Simulation summary

second transition state in the aqueous cleavage of the As-O bond of As(OH)2-OAs(OH)2 (a cluster model of the native oxide of a III-V compound of As) by F⁻, 3 further explicit waters, etchant at 1 mol/L, associative path; at this point: As-O breaks
functional: ωB97M-V/SMD//B3LYP-D4
As(central)–O(leaving) Wiberg index: 0.03
net atomic charge of the arsenic centre from intrinsic atomic orbitals: 1.42 e
charge of the departing O atom in the intrinsic atomic orbital basis: -1.00 e